| Compound | Space group | System | Functional | Remark | Result |
|---|---|---|---|---|---|
| cubic Dy2O3 | - | point defect Al_Dy, lattice site of multiplicity 8 and Wyckoff letter a, bonded to 6 O, bond lengths averaging 2.28 Å | r2SCAN with HSE06 band edges | a further charge may be stable | highest stable defect charge state 3 e; lowest thermodynamically stable charge state 0.00 e |
| Mg_In in free-standing monolayer InSe | - | - | dielectric-dependent range-separated hybrid r2SCAN | - | most positive thermodynamically stable charge 1 e; minimum stable charge state -1 e |
| Al7BN8 | Cm, monoclinic | point defect Na_i, alloy with an ordered atomic arrangement | hybrid DFT (HSE06) | a lower state may be missing; the carriers may be the host's own; a further charge may be stable; this method missed its lab check | highest stable defect charge state 1 e; lowest thermodynamically stable charge state 0.00 e |
| In4AsP3 | P-43m, cubic | point defect Mo_i, alloy with an ordered atomic arrangement | r2SCAN+rVV10 with HSE06 band edges | a lower state may be missing; a charge may not be stable | highest stable defect charge state 4 e |
| tetragonal perovskite BaTiO3 | - | point defect B_Ba | DD-RSH-CAM | the perfect host is probably unstable at 0 K; this method missed its lab check | highest stable defect charge state 1 e; lowest thermodynamically stable charge state 0.00 e |
| cubic diamond (C) | - | point defect N_C | DD-RSH-CAM | this method missed its lab check | highest stable defect charge state 1 e; lowest thermodynamically stable charge state -1 e |
| rutile SnO2 | P42/mnm | Si on Sn's site | DD-RSH-CAM | the carriers may be the host's own; a charge may not be stable | highest stable defect charge state 2 e |
| ferroelectric LiTaO3 | R3c | Zr on Ta's site | hybrid DFT (HSE06) | - | highest stable defect charge state 3 e; lowest thermodynamically stable charge state -1 e |
| HfO2 | Pca21 | interstitial Mo | hybrid DFT (HSE06) | a lower state may be missing; a further charge may be stable; this method missed its lab check | highest stable defect charge state 6 e; lowest thermodynamically stable charge state 0.00 e |
| monoclinic Ga2O3 | - | point defect N_O, Wyckoff position 4i, 3-fold coordinated by Ga, average bond length 1.87 Å | r2SCAN with HSE06 band edges | this method missed its lab check | highest stable defect charge state 1 e; lowest thermodynamically stable charge state -1 e |
| CuAu-ordered GaAlAs2 | P-4m2, tetragonal | point defect Cd_Al, alloy with an ordered atomic arrangement | DD-RSH-CAM | this method missed its lab check | highest stable defect charge state 0.00 e; lowest thermodynamically stable charge state -1 e |
| bixbyite Y2O3 | - | point defect K_i | DD-RSH-CAM | the carriers may be the host's own; a lower state may be missing; a further charge may be stable; this method missed its lab check | highest stable defect charge state 1 e; lowest thermodynamically stable charge state 0.00 e |